First-principles data

| Formula | Space group | Case | Theory | Remark | Result |
|---|---|---|---|---|---|
| SiO$_2$ on (110) silicon | - | O atom (bonded to 2 Si at 1.61 to 1.63 Å with an angle of 150°; 2.5 Å from the defect's centre; 0.2 Å into the amorphous SiO2 from the interface) at interstitial H (charge +1; 1.3 Å into the Si from the interface) in a stack | PBEsol ΔSCF on HSE06 geometries | atoms' shifts narrowly missed their lab check; one small model of the interface | core-level O 1s binding-energy shift (relative to the same atom without the defect) 0.86 eV; initial-state part of the O 1s shift (relative to the same atom without the defect) 0.87 eV; final-state (screening) part of the O 1s shift (relative to the same atom without the defect) -0.01 eV |
| a-In-Ga-O (cation ratio In:Ga = 2:1) | - | O atom (neighbours Ga at 2.08 Å (which has 5 O), In at 2.17 Å (4 O), In at 2.25 Å (5 O), In at 2.32 Å (6 O); 3.05 Å from the defect) at an O vacancy (charge +2; the missing O was bonded to 3 In; nearest metals In at 2.3 Å, In at 2.6 Å, Ga at 2.9 Å, In at 3.3 Å and Ga at 3.4 Å) | LAK ΔSCF on r2SCAN geometries | not checked against measurements; a learned potential made the glass; without the cell's charged background, about 0.2 eV higher per unit of positive charge | core-level O 1s binding-energy shift (relative to its element's mean in the defect-free film) 0.02 eV |
| adsorbate-free Cu (111) facet | - | O atom (bonded to N, and to Cu of the surface) of intact adsorbed Co(CO)3(NO), coverage = 1.14/nm2 | RPBE ΔSCF on r2SCAN+rVV10 geometries | not checked against measurements | core-level O 1s binding-energy shift (relative to O bonded to N in gaseous Co(CO)3(NO), after adding the adsorbate-free surface's work function) -5.13 eV |
| monoclinic HfO$_2$(010) sandwiched between TiN(001) electrodes with an excess of 3.7 O atoms/nm² | - | O atom (bonded to 3 Hf at 2.01 to 2.16 Å; 2.7 Å from the defect's centre; 4.1 Å into the monoclinic HfO2(010) from the electrode's outer plane) at H on O's site (2.0 Å into the monoclinic HfO2(010) from the electrode's outer plane) in a stack | LAK ΔSCF on r2SCAN geometries | atoms' shifts narrowly missed their lab check; one small model of the interface | core-level O 1s binding-energy shift (relative to the same atom without the defect) 0.16 eV |
| monoclinic HfO2(010) between W(110) electrodes with 5.6 more O per nm² | - | O atom (bonded to 2 Hf at 2.05 to 2.17 Å and 2 W at 2.08 to 2.34 Å; 2.4 Å from the defect's centre; 1.8 Å into the monoclinic HfO2(010) from the electrode's outer plane) at interstitial H (1.3 Å outside the electrode's outer plane) in a stack | LAK ΔSCF on r2SCAN geometries | atoms' shifts narrowly missed their lab check; one small model of the interface | core-level O 1s binding-energy shift (relative to the same atom without the defect) 0.27 eV |
| amorphous In$_3$GaZn$_2$O$_8$ capped with amorphous Al$_2$O$_3$ | - | O atom (bonded to 2 Al at 1.77 to 1.87 Å and 1 In at 2.16 Å; 2.4 Å from the defect's centre; 0.6 Å into the amorphous Al2O3 from the interface) at an O vacancy (charge 0; 0.4 Å into the amorphous Al2O3 from the interface) in a stack | PBEsol ΔSCF on HSE06 geometries | atoms' shifts narrowly missed their lab check; one small model of the interface | core-level O 1s binding-energy shift (relative to the mean line inside the amorphous Al2O3 without the defect) -0.08 eV; initial-state part of the O 1s shift (relative to the mean line inside the amorphous Al2O3 without the defect) 0.70 eV; final-state (screening) part of the O 1s shift (relative to the mean line inside the amorphous Al2O3 without the defect) -0.78 eV |
| β-Ga$_2$O$_3$(-201) capped with amorphous Al$_2$O$_3$ | - | O atom (bonded to 3 Ga at 1.83 to 1.93 Å; 5.0 Å from the defect's centre; 5.7 Å into the β-Ga2O3 from the interface) at an O vacancy with added 2 H (charge +2; 2.4 Å into the β-Ga2O3 from the interface) in a stack | r2SCAN ΔSCF on HSE06 geometries | atoms' shifts narrowly missed their lab check; one small model of the interface; the glass has partly ordered | core-level O 1s binding-energy shift (relative to the mean line inside the β-Ga2O3 without the defect) 0.71 eV |
| amorphous InGaZnO$_4$ capped with amorphous SiO$_2$ | - | O atom (bonded to 1 H at 1.00 Å, 1 Ga at 1.86 Å and 2 Zn at 2.13 to 2.28 Å; bonded to the added H; 6.8 Å into the amorphous InGaZnO4 from the interface) at W on Ga's site with added H (charge +4; 6.8 Å into the amorphous InGaZnO4 from the interface) in a stack | r2SCAN ΔSCF on HSE06 geometries | atoms' shifts narrowly missed their lab check; one small model of the interface; includes a wider rearrangement of the stack; an unsure alignment | core-level O 1s binding-energy shift (relative to the same atom without the defect) 2.49 eV |
| amorphous In-Ga-Zn-O (In:Ga:Zn = 2:1:3) | - | O atom (neighbours Ga at 1.84 Å (which has 4 O), Zn at 2.01 Å (3 O), Zn at 2.07 Å (4 O), In at 2.23 Å (6 O); 2.29 Å from the defect) at an O vacancy (charge +2; the missing O was bonded to 1 Ga and 2 Zn; nearest metals Zn at 2.0 Å, Ga at 2.4 Å, Zn at 2.7 Å, Zn at 2.8 Å and Ga at 3.3 Å) | LAK ΔSCF on r2SCAN geometries | not checked against measurements; a learned potential made the glass; includes a lasting rearrangement of the glass; without the cell's charged background, about 0.2 eV higher per unit of positive charge | core-level O 1s binding-energy shift (relative to its element's mean in the defect-free film) 0.47 eV |
| amorphous In-Ga-Zn-O (In:Ga:Zn = 1:2:1) | - | O atom (neighbours Ga at 1.83 Å (which has 4 O), Zn at 1.92 Å (4 O), Ga at 1.97 Å (4 O), Zn at 2.37 Å (5 O); 2.63 Å from the defect) at interstitial H (charge -1; as H on metal; nearest metals Ga at 1.6 Å, Ga at 2.7 Å, Ga at 2.9 Å, Zn at 3.2 Å and Zn at 3.4 Å) | HSE06 ΔSCF on r2SCAN geometries | not checked against measurements; a learned potential made the glass; usually not the lowest form at this charge; without the cell's charged background, about 0.2 eV higher per unit of positive charge | core-level O 1s binding-energy shift (relative to its element's mean in the defect-free film) 0.25 eV |
| Hf0.5Zr0.5O2/SiO2 on Si(001) | - | O atom (bonded to 1 H at 0.98 Å, 2 Hf at 2.19 to 2.48 Å and 1 Zr at 2.32 Å; bonded to the added H; 2.1 Å into the amorphous Hf0.5Zr0.5O2 from the SiO2/Hf0.5Zr0.5O2 interface nearest the channel's lower face) at interstitial H (charge +1; 1.4 Å into the amorphous Hf0.5Zr0.5O2 from the SiO2/Hf0.5Zr0.5O2 interface nearest the channel's lower face) in a stack | r2SCAN ΔSCF on HSE06 geometries | atoms' shifts narrowly missed their lab check; one small model of the interface; a final state kept from drawing electrons into an empty level; includes this model's interface dipole | core-level O 1s binding-energy shift (relative to the mean line inside the amorphous SiO2 on the channel's upper face without the defect) 0.11 eV |
| A-La$_2$O$_3$ | - | lanthanum-site bismuth, charge 0, atom: O with 1 Bi at 2.20 Å and 3 La at 2.41 Å, 2.2 Å from the defect | HSE06 ΔSCF on r2SCAN geometries | such values missed their lab check | core-level O 1s binding-energy shift (relative to the same site in the perfect crystal) 0.38 eV; core-level O 1s binding-energy shift (relative to the mean over O's sites in the perfect crystal) 0.51 eV |
| a-In-Ga-O (cation ratio In:Ga = 3:1) | - | O atom (neighbours In at 2.12 Å (which has 5 O), In at 2.12 Å (6 O), In at 2.18 Å (5 O); 2.54 Å from the defect) at an O vacancy holding one H (charge +1; as H on metal; the missing O was bonded to 3 In and 1 Ga; nearest metals Ga at 2.0 Å, In at 2.1 Å, In at 2.2 Å, In at 2.4 Å and In at 3.6 Å) | LAK ΔSCF on r2SCAN geometries | not checked against measurements; a learned potential made the glass; without the cell's charged background, about 0.2 eV higher per unit of positive charge | core-level O 1s binding-energy shift (relative to its element's mean in the defect-free film) -0.18 eV |
| a-In-Zn-O (cation ratio In:Zn = 2:1) | - | O atom (neighbours Zn at 1.90 Å (which has 4 O), Zn at 2.08 Å (4 O), In at 2.17 Å (5 O), In at 2.47 Å (5 O); 2.8 Å from the defect) at interstitial H (charge -1; as H on metal; nearest metals In at 1.9 Å, In at 2.0 Å, Zn at 2.9 Å, In at 3.1 Å and In at 3.1 Å) | r2SCAN ΔSCF | not checked against measurements; a learned potential made the glass; usually not the lowest form at this charge; without the cell's charged background, about 0.2 eV higher per unit of positive charge | core-level O 1s binding-energy shift (relative to its element's mean in the defect-free film) -0.69 eV |
| adsorbate-free Ir (111) facet | - | O atom (bonded to C; one of 3 alike) of intact adsorbed Co(CO)3(NO), coverage = 0.98/nm2 | PBEsol ΔSCF on r2SCAN+rVV10 geometries | not checked against measurements; at best metastable, as a reacted form is lower | core-level O 1s binding-energy shift (relative to O bonded to C in gaseous Co(CO)3(NO), after adding the adsorbate-free surface's work function) -3.09 eV |
| amorphous In-Ga-Zn oxide (In:Ga:Zn = 2:3:1) | - | O atom (of a hydroxyl; neighbours Ga at 1.88 Å (which has 4 O), Ga at 1.95 Å (5 O); H at 1.011 Å; 1.01 Å from the defect) at interstitial H (charge +1; as a hydroxyl; nearest metals Ga at 2.3 Å, Ga at 2.5 Å, Ga at 2.5 Å, Ga at 2.9 Å and Zn at 3.0 Å) | r2SCAN ΔSCF | a learned potential made the glass; includes a lasting rearrangement of the glass; without the cell's charged background, about 0.2 eV higher per unit of positive charge | core-level O 1s binding-energy shift (relative to its element's mean in the defect-free film) 1.14 eV |
| beta-Ga$_2$O$_3$ | - | complex formed by gallium-site hafnium and gallium-site magnesium, charge 0, on the Ga site with 6 O at 1.94 to 2.07 Å, atom: O with 2 Ga at 1.86 to 2.02 Å, 1 Hf at 2.10 Å and 1 Mg at 2.19 Å, 2.1 Å from the defect | PBEsol ΔSCF on r2SCAN geometries | such values missed their lab check | core-level O 1s binding-energy shift (relative to the same site in the perfect crystal) -0.03 eV; core-level O 1s binding-energy shift (relative to the mean over O's sites in the perfect crystal) 0.08 eV |
| a-Al$_2$O$_3$ on bixbyite-type In$_2$O$_3$(001) | - | O atom (bonded to 3 Al at 1.82 to 1.97 Å; 3.2 Å from the defect's centre; 2.3 Å into the amorphous Al2O3 from the interface) at an O vacancy with added Cl (charge +1; 2.1 Å into the amorphous Al2O3 from the interface) in a stack | HSE06 ΔSCF | atoms' shifts narrowly missed their lab check; one small model of the interface; includes a wider rearrangement of the stack; includes this model's interface dipole | core-level O 1s binding-energy shift (relative to the mean line inside the bixbyite In2O3 without the defect) 1.05 eV |
| clean m-HfO$_2$(001) | - | O atom (bonded to Ru, and to 2 Hf of the surface; one of 2 alike) of intact adsorbed RuO4, coverage = 0.95/nm2 | r2SCAN ΔSCF on r2SCAN+rVV10 geometries | not checked against measurements; the surface is metastable, as it has a lower form; a bond of the surface opens | core-level O 1s binding-energy shift (relative to O bonded to Ru in gaseous RuO4) -2.83 eV; initial-state part of the O 1s shift (relative to O bonded to Ru in gaseous RuO4) -1.38 eV; final-state (screening) part of the O 1s shift (relative to O bonded to Ru in gaseous RuO4) -1.45 eV |
| monoclinic ZrO$_2$ | P2$_1$/c | complex formed by zirconium-site aluminum and zirconium-site tantalum, charge 0, atom: O with 1 Al at 2.02 Å, 1 Ta at 2.05 Å and 1 Zr at 2.15 Å, 2.0 Å from the defect | r2SCAN ΔSCF | such values missed their lab check | core-level O 1s binding-energy shift (relative to the same site in the perfect crystal) 0.07 eV; core-level O 1s binding-energy shift (relative to the mean over O's sites in the perfect crystal) -0.15 eV; initial-state part of the O 1s shift (relative to the same site in the perfect crystal) 0.08 eV; final-state (screening) part of the O 1s shift (relative to the same site in the perfect crystal) -0.01 eV |
| amorphous HfO2 on amorphous InGaZn4O7 | - | O atom (bonded to 3 Zn at 1.97 to 2.06 Å and 1 In at 2.07 Å; 4.4 Å from the defect's centre; 2.8 Å into the amorphous InGaZn4O7 from the interface) at an O vacancy (charge +2; 0.6 Å into the amorphous InGaZn4O7 from the interface) in a stack | r2SCAN ΔSCF on HSE06 geometries | atoms' shifts narrowly missed their lab check; one small model of the interface; includes a wider rearrangement of the stack | core-level O 1s binding-energy shift (relative to the same atom without the defect) 0.80 eV |
| amorphous Ta2O5 between TiN(001) electrodes with 5.2 more O per nm² | - | O atom (bonded to 2 Ta at 1.90 to 2.05 Å with an angle of 130°; 1.8 Å from the defect's centre; 3.2 Å into the amorphous Ta2O5 from the electrode's outer plane) at an O vacancy (1.9 Å into the amorphous Ta2O5 from the electrode's outer plane) in a stack | LAK ΔSCF on r2SCAN geometries | atoms' shifts narrowly missed their lab check; one small model of the interface; a lower structure may be missing | core-level O 1s binding-energy shift (relative to the same atom without the defect) 0.58 eV |
| Al$_2$O$_3$ on (001) silicon | - | O atom (bonded to 2 Si at 1.72 to 1.75 Å and 1 Al at 1.99 Å; 5.5 Å from the defect's centre; 0.1 Å into the amorphous Al2O3 from the interface) at interstitial H (charge +1; 1.5 Å into the amorphous Al2O3 from the interface) in a stack | PBEsol ΔSCF on HSE06 geometries | atoms' shifts narrowly missed their lab check; one small model of the interface | core-level O 1s binding-energy shift (relative to the same atom without the defect) 0.27 eV; initial-state part of the O 1s shift (relative to the same atom without the defect) 0.27 eV; final-state (screening) part of the O 1s shift (relative to the same atom without the defect) 0.00 eV |
| amorphous In-Ga-Zn-O (In:Ga:Zn = 1:3:6) | - | O atom (neighbours Ga at 1.90 Å (which has 4 O), Zn at 1.97 Å (4 O), Zn at 2.03 Å (3 O), In at 2.17 Å (5 O); 2.61 Å from the defect) at an O vacancy (charge 0; the missing O was bonded to 1 Ga and 3 Zn; nearest metals Ga at 1.6 Å, Zn at 1.7 Å, Zn at 1.8 Å, Zn at 2.7 Å and Zn at 3.0 Å) | r2SCAN ΔSCF | not checked against measurements; a learned potential made the glass | core-level O 1s binding-energy shift (relative to its element's mean in the defect-free film) 0.80 eV |
| amorphous In-Ga-Zn-O (In:Ga:Zn = 1:3:2) | - | O atom (of those within 4 Å) whose 1s level changes most at an O vacancy holding one H (charge -1; with two electrons trapped on metals) | LAK ΔSCF on r2SCAN geometries | not checked against measurements; a learned potential made the glass; without the cell's charged background, about 0.2 eV higher per unit of positive charge; some sites may ionize in a larger cell; some sites aren't minima in HSE06; some sites include a lasting rearrangement of the glass; most sites are probably less stable than at charge +1 | core-level O 1s binding-energy shift (relative to its element's mean in the defect-free film, mean over 26 sites) -0.42 eV; core-level O 1s binding-energy shift (relative to its element's mean in the defect-free film, lowest of 26 sites) -1.19 eV; core-level O 1s binding-energy shift (relative to its element's mean in the defect-free film, highest of 26 sites) 0.41 eV; core-level O 1s binding-energy shift (relative to its element's mean in the defect-free film, mean over the 7 sites where it's bonded to 2 Ga and 1 Zn) -0.24 eV; core-level O 1s binding-energy shift (relative to its element's mean in the defect-free film, mean over the 3 sites where it's bonded to 1 Ga and 2 Zn) -0.68 eV; core-level O 1s binding-energy shift (relative to its element's mean in the defect-free film, mean over the 3 sites where it's bonded to 1 In and 2 Ga) -0.30 eV |
| monoclinic HfO2(001) on amorphous SiO2 | - | O atom (bonded to 1 H at 0.98 Å, 1 Si at 1.68 Å and 1 Hf at 2.33 Å; bonded to the added H; 1.5 Å into the amorphous SiO2 from the interface) at an O vacancy with added 2 H (charge +4; 0.1 Å into the amorphous SiO2 from the interface) in a stack | HSE06 ΔSCF | atoms' shifts narrowly missed their lab check; one small model of the interface; the passivant doesn't stay bonded at the defect | core-level O 1s binding-energy shift (relative to the same atom without the defect) 4.23 eV |
| amorphous HfO2 on amorphous InGa3Zn2O8 | - | O atom (bonded to 2 Ga at 1.87 to 1.89 Å and 1 Ti at 2.12 Å; bonded to the added Ti; 4.1 Å into the amorphous InGa3Zn2O8 from the interface) at Ti on Ga's site with added H (charge +2; 2.7 Å into the amorphous InGa3Zn2O8 from the interface) in a stack | HSE06 ΔSCF | atoms' shifts narrowly missed their lab check; one small model of the interface; includes a wider rearrangement of the stack | core-level O 1s binding-energy shift (relative to the same atom without the defect) -0.82 eV |
| a-Ga-Zn-O (cation ratio Ga:Zn = 1:2) | - | O atom (neighbours Zn at 1.94 Å (which has 4 O), Ga at 1.95 Å (4 O), Zn at 1.99 Å (4 O), Zn at 2.06 Å (5 O); 3.65 Å from the defect) at interstitial H (charge -1; as H on metal; nearest metals Zn at 1.7 Å, Ga at 1.7 Å, Ga at 2.7 Å, Zn at 2.8 Å and Zn at 3.1 Å) | HSE06 ΔSCF on r2SCAN geometries | not checked against measurements; a learned potential made the glass; usually not the lowest form at this charge; without the cell's charged background, about 0.2 eV higher per unit of positive charge | core-level O 1s binding-energy shift (relative to its element's mean in the defect-free film) -0.34 eV |
| o-phase Hf$_{0.5}$Zr$_{0.5}$O$_2$(100) on an amorphous SiO$_2$ layer | - | O atom (bonded to 1 Si at 1.58 Å and 1 Hf at 2.00 Å with an angle of 125°; 3.7 Å from the defect's centre; 0.7 Å into the amorphous SiO2 from the interface) at an O vacancy with added 2 F (charge 0; 0.7 Å into the orthorhombic Hf0.5Zr0.5O2 from the interface) in a stack | HSE06 ΔSCF | atoms' shifts narrowly missed their lab check; one small model of the interface; the alloy is an ordered stand-in; includes this model's interface dipole | core-level O 1s binding-energy shift (relative to the mean line inside the orthorhombic Hf0.5Zr0.5O2 without the defect) -0.45 eV |
| amorphous Al$_2$O$_3$ capped with amorphous ZrO$_2$ | - | O atom (bonded to 3 Zr at 1.99 to 2.12 Å; 2.6 Å from the defect's centre; 1.5 Å into the amorphous ZrO2 from the interface) at an O vacancy (charge +2; 1.9 Å into the amorphous ZrO2 from the interface) in a stack | r2SCAN ΔSCF on HSE06 geometries | atoms' shifts narrowly missed their lab check; one small model of the interface; includes a wider rearrangement of the stack; atoms move off their sites; the defect has rebonded away from its first site | core-level O 1s binding-energy shift (relative to the mean line inside the amorphous ZrO2 without the defect) 0.65 eV |
| clean GaAs(110) | - | O atom (bonded to C and Si; one of 2 alike) of intact adsorbed Si(OEt)4, coverage = 0.74/nm2 | PBEsol ΔSCF on r2SCAN+rVV10 geometries | not checked against measurements | core-level O 1s binding-energy shift (relative to O bonded to C and Si in gaseous Si(OEt)4) 0.20 eV |
| a-In-Ga-O (cation ratio In:Ga = 1:5) | - | O atom (of a hydroxyl; neighbours Ga at 1.95 Å (which has 5 O), In at 2.20 Å (6 O); H at 0.969 Å; 0.97 Å from the defect) at interstitial H (charge -1; as a hydroxyl; nearest metals Ga at 2.5 Å, In at 2.7 Å, Ga at 2.7 Å, Ga at 2.9 Å and Ga at 2.9 Å) | HSE06 ΔSCF on r2SCAN geometries | a learned potential made the glass; metals trap two of the electrons, and in HSE06 such forms are almost never as stable as charge +1; without the cell's charged background, about 0.2 eV higher per unit of positive charge | core-level O 1s binding-energy shift (relative to its element's mean in the defect-free film) 0.78 eV |